{"compound": "Zr₆NiGa₂", "space_group": "P6̄2m", "method": "r2SCAN", "nearest neighbours (Zr–Ni) [Å]": 2.60, "nearest neighbours (Zr–Ga) [Å]": 2.92}
{"compound": "MgSn(CO₃)₂", "space_group": "R3̄", "method": "r2SCAN", "nearest neighbours (C–O) [Å]": 1.29, "nearest neighbours (Mg–O) [Å]": 2.07, "nearest neighbours (Sn–O) [Å]": 2.54}
{"compound": "DyMnSi", "space_group": "Pnma", "method": "r2SCAN", "nearest neighbours (Mn–Si) [Å]": 2.54, "nearest neighbours (Dy–Si) [Å]": 2.97}
{"compound": "K₂Er₂PaS₆", "space_group": "C2/m", "method": "r2SCAN+rVV10", "nearest neighbours (Er–S) [Å]": 2.72, "nearest neighbours (Pa–S) [Å]": 2.73, "nearest neighbours (K–S) [Å]": 3.18}
{"compound": "NaTlThCl₆", "space_group": "P3̄1c", "method": "r2SCAN+rVV10", "nearest neighbours (Th–Cl) [Å]": 2.69, "nearest neighbours (Na–Cl) [Å]": 2.78, "nearest neighbours (Tl–Cl) [Å]": 3.16}
{"compound": "ZnGa₁₂Al₆", "space_group": "R3̄", "method": "r2SCAN", "nearest neighbours (Ga–Al) [Å]": 2.66, "nearest neighbours (Zn–Al) [Å]": 2.77}
{"compound": "BaLa₂F₈", "space_group": "C2/m", "method": "r2SCAN", "nearest neighbours (F–F) [Å]": 2.37, "nearest neighbours (La–F) [Å]": 2.39, "nearest neighbours (Ba–F) [Å]": 2.57}
{"compound": "Cu₃AuSn", "space_group": "P2₁3", "method": "r2SCAN", "nearest neighbours (Cu–Cu) [Å]": 2.50, "nearest neighbours (Cu–Sn) [Å]": 2.66, "nearest neighbours (Cu–Au) [Å]": 2.74}